Calculated properties

Compound	Case	Theory	Remark	Result
MoCl5 adsorbate on a clean GaAs(110) substrate	molecular adsorption, coverage 0.74 nm⁻²	r2SCAN+rVV10	partly dissociated, with a bond stretched by over 18%	Bader net charge on the adsorbed molecule or its fragments -1.07 e; adsorption-induced vacuum level shift 0.69 eV; adsorbate magnetic moment, Hirshfeld spin analysis, magnitude 2.00 Bohr magnetons
atomic W adsorbed on Si-terminated tetragonal WSi2(112) precovered with 12.1 Si per nm²	1.24 nm² cell	rev-vdW-DF2	the surface itself rearranges; the layer rearranges into a higher form than its reference, and a lower one may exist	net adsorbate charge (Bader partitioning of the electron density) 0.11 e; adsorption-induced work function change -0.14 eV; maximum harmonic vibrational wavenumber of the adsorbate 169 cm-1
(CH3)3CNH2 adsorbed on the MeCp-precovered Ir(111) surface (1.9 MeCp/nm²)	1.61 nm² surface supercell	rev-vdW-DF2	-	net adsorbate charge (Bader partitioning of the electron density) 0.15 e; adsorption-induced work function change -0.49 eV; maximum harmonic vibrational wavenumber of the adsorbate 3307 cm-1
Ni(CH2CHCH2)Cp adsorbed on Ni/Si-terminated NiSi(111) precovered with 3.5 CH3 per nm²	1.16 nm² surface supercell	rev-vdW-DF2	-	net adsorbate charge (Bader partitioning of the electron density) -0.70 e; adsorption-induced work function change -0.44 eV; maximum harmonic vibrational wavenumber of the adsorbate 3152 cm-1
Co(EtCp)2 adsorbed on Si-terminated CoSi2(111) precovered with 4.7 I per nm²	1.49 nm² surface supercell	rev-vdW-DF2	includes a transfer of charge that depends on the cell, and is probably overstated	net adsorbate charge (Bader partitioning of the electron density) 0.62 e; adsorption-induced work function change -1.18 eV; maximum harmonic vibrational wavenumber of the adsorbate 3149 cm-1
adsorption structure of Si2Cl6 on bare, non-hydroxylated β-Si3N4(0001)	molecular adsorption, coverage 0.67 nm⁻²	r2SCAN+rVV10	partly dissociated, with a bond stretched by over 18%; the surface is metastable, as it has a lower form; at best metastable, as a reacted form is lower in r2SCAN+rVV10	Bader net charge on the adsorbed molecule or its fragments -0.06 e; adsorption-induced vacuum level shift 0.31 eV
AlH3(N(CH3)3) adsorbed on Al/Ir-terminated IrAl(110) precovered with 6.8 Cl per nm²	1.02 nm² surface supercell	rev-vdW-DF2	it may split as it lands	net adsorbate charge (Bader partitioning of the electron density) 0.84 e; adsorption-induced work function change -1.40 eV; maximum harmonic vibrational wavenumber of the adsorbate 3059 cm-1
Si-terminated TaSi2(10-12) with 7.9 Cl per nm² preadsorbed plus a further adsorbed Cl atom	1.53 nm² surface supercell	rev-vdW-DF2	the surface itself rearranges; the layer rearranges into a lower form than its reference; the layer has a lower arrangement that the search missed; may include a further rebuilding of the surface	net adsorbate charge (Bader partitioning of the electron density) -0.57 e; adsorption-induced work function change -0.02 eV; maximum harmonic vibrational wavenumber of the adsorbate 227 cm-1
HNMe2 adsorbed on α-cristobalite SiO2(101) with 4.9 NH2 per nm²	molecular adsorption, coverage 0.61 nm⁻²	r2SCAN+rVV10	the surface is metastable, as it has a lower form	Bader net charge on the adsorbed molecule or its fragments 0.02 e; adsorption-induced vacuum level shift 0.03 eV
SiH2Cl on NiSi2(111) with Si termination and an Cl precoverage of 8.7 per nm²	1.15 nm² surface supercell	rev-vdW-DF2	the surface itself rearranges; the layer rearranges into a higher form than its reference, and a lower one may exist	net adsorbate charge (Bader partitioning of the electron density) 0.18 e; adsorption-induced work function change -0.11 eV; maximum harmonic vibrational wavenumber of the adsorbate 2239 cm-1
CH3CH2O adsorbed on Ru(0001) precovered with 2.5 acac per nm²	1.59 nm² cell, acac: acetylacetonate	rev-vdW-DF2	an adsorbed state may be short-lived	net adsorbate charge (Bader partitioning of the electron density) -0.52 e; adsorption-induced work function change -0.11 eV; maximum harmonic vibrational wavenumber of the adsorbate 3018 cm-1
AlO on the Al/Ru-terminated (110) surface of RuAl	-	rev-vdW-DF2	-	net adsorbate charge (Bader partitioning of the electron density) -0.38 e; change in work function due to adsorption of one adsorbate per 1.01 nm² -0.22 eV; maximum harmonic vibrational wavenumber of the adsorbate 459 cm-1
Rh(CH2CHCH2) adsorbed on Si-terminated MnP-type RhSi(011) (axes b < a < c) precovered with 15.2 Si per nm²	1.58 nm² cell	rev-vdW-DF2	-	net adsorbate charge (Bader partitioning of the electron density) -0.70 e; adsorption-induced work function change -0.34 eV; maximum harmonic vibrational wavenumber of the adsorbate 3121 cm-1
Al(N(CH3)2)3F adsorbed on the aluminum-terminated (110) face of D0₂₃-type ZrAl3	-	rev-vdW-DF2	-	net adsorbate charge (Bader partitioning of the electron density) -1.17 e; change in work function due to adsorption of one adsorbate per 2.45 nm² -0.36 eV; maximum harmonic vibrational wavenumber of the adsorbate 3063 cm-1
Pt(CH3)2(CO)/Pt(111) adsorption system	-	rev-vdW-DF2	-	net adsorbate charge (Bader partitioning of the electron density) 0.13 e; change in work function due to adsorption of one adsorbate per 1.29 nm² -0.44 eV; maximum harmonic vibrational wavenumber of the adsorbate 3058 cm-1
CH2C(O)CHCC adsorbed on Rh(100)	-	rev-vdW-DF2	-	net adsorbate charge (Bader partitioning of the electron density) -0.86 e; change in work function due to adsorption of one adsorbate per 1.16 nm² -0.30 eV; maximum harmonic vibrational wavenumber of the adsorbate 3097 cm-1